Computed values

Within DFT (PBEsol), W₃RuS₄ in P1̄, #2 is found to have a bulk modulus of 170 GPa.

Within DFT (PBEsol), Ta₂Ru₅Co in P4/mmm, #123 is found to have a volume of 13.9 Å³ per atom.

Within DFT (PBEsol), In₂Ga₅Bi₇ in R3m, #160 is found to have a computed band gap of 0.00 eV.

Ti₃Cu₂Al₄ in C2/m, #12 was studied in hybrid DFT (HSE06), where its computed band gap equals 0.00 eV.